Simulation summary

PBEsol run on cubic Sc3GaN (space group #221) finished: density of states within about 0.4 eV of the Fermi level = 0.421 states/eV per atom
rev-vdW-DF2 run on tetragonal Ba2CuO4 (001) surface (space group #139), 12.8 Å thick film finished: work function = 3.41 eV
LDA run on Na2CdBr2Cl2 (space group Cmmm) finished: calculated band gap = 2.95 eV
HSE06 run on tetragonal BeCd3S4 (100) surface (space group #121), 11.2 Å thick film finished: electron affinity = 5.02 eV
r2SCAN+rVV10 run on rhombohedral Na2PbMnBr6 (space group #146) finished: largest spin moment on one atom = 4.610 μB
HISS+SOC run on orthorhombic CdHg2SeTe2 (100) surface (space group #36), 6.7 Å thick film (remark: doubtful: it includes the strain energy of another functional's geometry) finished: surface energy = 0.16 J/m2
TASK run on trigonal MgCd2Zn3S6 (space group #156), selenium substitutional on sulfur (Se_{S}) (site 3 of 6), on 1 of 24 sublattice sites finished: calculated widest gap near the Fermi level = 2.841 eV, calculated gap between filled and empty levels = 2.841 eV
MACE-MPA-0 (machine-learned potential) run on tetragonal ScPd5In2 (space group #139), neutral indium-on-scandium antisite defect (In_{Sc}), vs. pure elements, 32 atoms/cell finished: defect formation energy = 1.22 eV
HSE06 run on monoclinic Y8C4Bi (space group #12), neutral yttrium-site vacancy (V_{Y}) (site 2 of 4), vs. pure elements, 26 atoms/cell (remark: doubtful: it includes the strain energy of another functional's geometry) finished: defect formation energy = 2.77 eV
r2SCAN+rVV10 run on NbCoGe (space group Pnma), (010) surface, 5.6 Å film finished: work function = 4.62 eV
PBEsol run on BaIr2Sn2 (space group Fddd), (010) surface, 5.8 Å film finished: work function = 3.74 eV
PBEsol run on Sc3RhAl3Sn2, (10-10) film, about 12 Å thick (on the ordered crystal's own axes), with Zr for the outermost Sc finished: work function = 3.81 eV
HSE06 run on rhombohedral Sc3Pt4In (10-10) surface (space group #166), 6.6 Å thick film finished: calculated band gap = 0.00 eV
r²SCAN run on orthorhombic Ir3B2 (space group #43), neutral iridium-site vacancy (V_{Ir}) (site 1 of 2), supercell of 30 atoms finished: density of states within about 0.4 eV of the Fermi level = 0.495 states/eV per atom
optB88-vdW run on triclinic CoCuAu4Sn8 (space group #2) finished: density of states within about 0.4 eV of the Fermi level = 0.433 states/eV per atom
r²SCAN run on monoclinic Sc5AsTe5 (100) surface (space group #12), 6.0 Å thick film finished: work function = 4.03 eV
rev-vdW-DF2 run on trigonal Ta2MoSe4Te2 (space group #156), neutral tantalum-site vacancy (V_{Ta}) (site 1 of 2), vs. pure elements, 36 atoms/cell (remark: doubtful: it includes the strain energy of another functional's geometry) finished: defect formation energy = 3.81 eV
r²SCAN run on orthorhombic Mn5Ga6 (001) surface (space group #71), 17.7 Å thick film finished: density of states within about 0.2 eV of the Fermi level = 0.488 states/eV per atom, spin polarisation near the Fermi level = -22.73 %, largest spin moment on one atom = 3.991 μB
rev-vdW-DF2 run on monoclinic Sn4Ge4Se5Te3 (space group #6), two-dimensional structure, 1L nanosheet (remark: doubtful: the cells may differ in a second way, such as a distortion that only some of them made, so their differences needn't come from the stated change) finished: cleavage energy = 0.47 J/m2
HSE06 run on Ti2MnRh2CoAl2 (space group P-4m2), Ni substituting for Co, 1 in 4 (remark: doubtful: the average over energy may be far from the value at the Fermi level itself, and can even change the other way) finished: density of states within about 0.4 eV of the Fermi level = 0.159 states/eV per atom
PBEsol run on V2WCr3 (space group Cmmm) finished: elastic Debye temperature = 468.0 K
HSE06 run on monoclinic wolframite-type CuWO4 (remark: not the ground state) finished: energy of formation = -1.64 eV/atom; vs experiment: CuWO4 (P-1): formation enthalpy = -1105 kJ/mol (298 K)
PBEsol run on V8Au (space group I4/mmm), (110) surface, 12.5 Å film finished: surface energy = 3.28 J/m2
PBEsol run on monoclinic Ta3In2Se6 (space group #5), neutral tantalum-on-selenium antisite defect (Ta_{Se}), supercell of 33 atoms finished: mean outward shift of the defect site's first shell of neighbours = -0.041 Å, largest shift of a host atom = 0.668 Å